Simulation summary

Q: What does DFT (r2SCAN) give for indium in place of an iridium atom in amorphous Ir45Ta55 (averaged over sites) (remark: a learned potential made the glass)?
A: The net Bader charge of In is 0.16 e, the In Bader volume is 16.0 Å³, the local magnetic moment of In is 0 μB and the nearest-neighbour distance from In is 2.63 Å.

Task: estimate the DFT (r2SCAN) result for an In-for-Nb substitution (InNb) in Nb2N in #162.
Answer: In Bader charge 0.27 e, magnetic moment on the In atom 0 μB, Ω_rel 4.1 Å³, nearest In–N separation 2.34 Å and nearest In–Nb separation 2.94 Å

Q: What does DFT (r2SCAN) give for In diffusing by the vacancy mechanism in Ti2AlN in #194 (substitutional on the Al site, paired with V_Al)?
A: The Q_Bader(In), lowest-energy state is -1.19 e, the magnetic moment of the indium atom in the minimum-energy configuration is 0.01 μB, the relaxation volume in the lowest-energy state is 4.9 Å³, the shortest In-Ti distance in the lowest-energy state is 2.82 Å and the shortest In-Al distance in the lowest-energy state is 2.98 Å.

Q: What does r2SCAN on r2SCAN+rVV10 geometries give for a surface In atom (bonded to 3 P, and to O of the adsorbate; 0.5 Å below the adsorbate-free surface's top heavy atom) beside intact adsorbed HCOOH on bare InP(110) (coverage 0.68 per nm²)?
A: The ground-state QTAIM charge of In is 1.02 e and the QTAIM charge of In in the presence of the core hole, including the hole's charge is 1.19 e.